Calculated properties

CH₃CH₂OH(a) → CH₃CH₂O(a) + H(a) on the Rh(111) surface with a preadsorbed chlorine density of 6.0 atoms/nm², 1.01 nm² surface supercell; harmonic transition-state theory on rev-vdW-DF2 (remark: this method missed its lab check on clean surfaces' barriers); log10 of the forward rate coefficient in s⁻¹ at 200 °C 3.7; log10 of the forward rate coefficient in s⁻¹ at 300 °C 5.3; log10 of the forward rate coefficient in s⁻¹ at 400 °C 6.5; log10 k_b (s⁻¹ per site, unit coverages) at 300 °C 8.4
surface step Nb(CH₃O)(ads) → Nb(ads) + CH₃O(ads) on NbSi₂(101̄2) with Si termination; harmonic transition-state theory on optB88-vdW//rev-vdW-DF2 (remark: the same calculation in rev-vdW-DF2 missed its lab check on barriers; the surface itself rearranges; a much lower path may exist; an earlier saddle may be higher); log10 of the forward rate coefficient in s⁻¹ at 200 °C -1.2; log10 of the forward rate coefficient in s⁻¹ at 300 °C 1.0; log10 of the forward rate coefficient in s⁻¹ at 400 °C 2.5; log10 k_b (s⁻¹ per site, unit coverages) at 300 °C 6.9